Simulation summary

According to optB88-vdW//rev-vdW-DF2, (CH₃)₂NNH₂(a) → N(CH₃)₂(a) + NH₂(a) on oxygen-precovered molybdenum (110) at 10.7 O nm⁻² (supercell area of 1.12 nm²) (remark: the same calculation in rev-vdW-DF2 missed its lab check on clean surfaces' barriers; the layer rearranges into a higher form than its reference, and a lower one may exist; the layer has a lower arrangement that the search missed) has an energy barrier for the surface reaction from the adsorbed initial state of 0.70 eV.
At the ωB97X-D3(BJ) level, the reactant complex (RC) for the ligand-exchange reaction Ta(CH$_3$)F$_4$ + Al(CH$_3$)$_3$ → Ta(CH$_3$)$_2$F$_3$ + Al(CH$_3$)$_2$F in the gas phase (total electron spin 0) shows a r(Al–F) for the bond made in the reaction of 2.04 Å and a MBO(Al–F) for the bond formed during the reaction of 0.26.
At the TASK on r2SCAN geometries level, cubic SrTiO$_3$ (Pm-3m) containing 6.2×10²⁰ cm⁻³ substitutional Hf on Ti sites (3.7% site fraction) (non-SOC calculation, ordered array of neutral impurities, host at its undoped r2SCAN lattice constants) (remark: not checked against measurements; forms that distort the whole host were lower) shows a number of mobile carriers per dopant in the bands of the host of 0.00.
At the harmonic transition-state theory on optB88-vdW//rev-vdW-DF2 level, the reaction Rh(cod)(Cp)* → Rh(cyclo[CH2CH2CHCHCH2CHCHCH])(Cp)* + H* on Rh(211) precovered with 11.2 H per nm² (1.78 nm² cell, cod: 1,5-cyclooctadiene) (remark: the same calculation in rev-vdW-DF2 missed its lab check on clean surfaces' barriers; the barrier may be too high, as the path starts above the reactants' lowest state; may be too fast, as any rise to the separated fragments isn't counted) shows a log10 of the unblocked reaction probability per gas-surface encounter at 300 °C (no blocking by the layer) of 0.0.
According to PBEsol on HSE06 geometries, the Zn-vacancy pair (Zn$_{\mathrm{Sn}}$–V$_{\mathrm{O}}$) in cassiterite (SnO$_2$) (charge +1, spin 1/2, about Cs symmetry, nucleus: Zn with 4 O at 1.93 to 2.07 Å, part of the defect, 2.3 Å from the atom with the most spin) has a zinc-67 nuclear quadrupole coupling constant (NQCC) of 24.5 MHz and a site spin magnetisation (Voronoi-cell integration) of -0.005 electrons.
According to LAK ΔSCF on r2SCAN geometries, a Ga atom (with a share of the trapped electrons; neighbours O at 1.87, 1.97 and 2.02 Å; nearest metal Ga at 2.54 Å; 1.78 Å from the defect) at an O vacancy holding one H (charge -1; as H on metal; the missing O was bonded to 2 Ga and 1 Zn; nearest metals Ga at 1.4 Å, Ga at 1.8 Å, Zn at 2.8 Å, Ga at 3.2 Å and Ga at 3.3 Å) in Ga-Zn-O in the amorphous phase (Ga:Zn at. ratio 5:1) (remark: not checked against measurements; a learned potential made the glass; metals trap two of the electrons; without the cell's charged background, about 0.2 eV higher per unit of positive charge) has a Ga 2p core-level binding energy shift relative to the Ga average in the defect-free film of -0.44 eV.
At the r2SCAN on HSE06 geometries level, the Zn-vacancy pair (Zn$_{\mathrm{Ga}}$–V$_{\mathrm{As}}$) in zinc-blende GaAs (charge -1, spin 1/2, about Cs symmetry, nucleus: Ga with 3 As at 2.51 to 2.64 Å and 1 Ga at 2.88 Å, 3.55 Å from the atom with the most spin, mean of 2 alike) (remark: this charge is never the stable one; the isotropic part lacks core polarization; in a test radical the isotropic part was over 25% off the all-electron value) shows an A$_{iso}$(⁶⁹Ga) of 248 MHz and a Ga-69 dipolar hyperfine constant A$_{dip}$ (A∥ = A$_{iso}$ + 2A_dip) of 9.84 MHz.
According to PBEsol, migration of the Au$_{\mathrm{Co}}$–V$_{\mathrm{Co}}$ pair in alpha-Co (path: the lowest for long-range travel) (remark: a rival form or path lies close; the same calculation in RPBE missed its lab check) has a minimum eigenvalue of ΔP$_{ij}$ = P$_{ij}$(saddle) − ⟨P$_{ij}$(ground state)⟩, averaged over orientations, P being the elastic dipole tensor (positive for expansion) of -2.3 eV, an intermediate principal value of the saddle-point elastic dipole tensor relative to the orientation-averaged ground state (positive = expansive) of 3.2 eV and a maximum eigenvalue of the elastic dipole difference P$_{saddle}$ − ⟨P$_{gs}$⟩, with ⟨ ⟩ the average over orientations (positive = expansive) of 6.7 eV.
According to PBEsol, Ca migration by the interstitial mechanism in cubic Sc2O3 (Ia-3) (path: the lowest for long-range travel, charge +2) (remark: not checked against measurements) has a minimum eigenvalue of ΔP$_{ij}$ = P$_{ij}$(saddle) − ⟨P$_{ij}$(ground state)⟩, averaged over orientations, P being the elastic dipole tensor (positive for expansion) of -4.2 eV, an intermediate principal value of the saddle-point elastic dipole tensor relative to the orientation-averaged ground state (positive = expansive) of 6.6 eV and a maximum eigenvalue of the elastic dipole difference P$_{saddle}$ − ⟨P$_{gs}$⟩, with ⟨ ⟩ the average over orientations (positive = expansive) of 15.9 eV.
At the HSE06-D3(BJ)//r2SCAN+rVV10 level, the reaction GeCl3* + H* → GeCl2* + HCl(g) (elimination from an adsorbed fragment; the group's Cl leaves with the other site's H) at the two atoms of one dimer (Si-GeCl3 and Si-H) on otherwise passivated Si(001)-(2×1):H surface (periodic cell with a 2.36 nm² cross section) (remark: not checked against measurements; the path ends above the lowest product, and the step's own rise may be far lower; the path's product lies well above the lowest; the saddle may be that of another motion) shows an overall ΔE‡ including the desorption step (greatest rise from any state to any that follows it) of 3.09 eV.
At the LAK on r2SCAN geometries level, an In atom (bonded to 6 O; 3.12 Å from the defect) at interstitial H (charge +1; as a hydroxyl; nearest metals In at 2.5 Å, In at 2.5 Å, Ga at 2.5 Å, Ga at 2.5 Å and In at 2.9 Å) in amorphous indium gallium zinc oxide with an atomic ratio of In:Ga:Zn = 2:1:1 (remark: such values missed their lab check, which had only other elements; a learned potential made the glass) shows a ¹¹⁵In C_Q of -179 MHz.
According to rev-vdW-DF2, Sc_Si in δ-Ni$_2$Si(100) (Ni termination, depth 3.1 Å) (lattice parameters b < a < c) (remark: this method missed its lab check on pure metals; the clean slab may be magnetic; run without spin, though it may be magnetic; metastable, as a structure with a displaced host atom lies lower) has a Sc-for-Si substitution energy vs. solid scandium and silicon of 0.77 eV.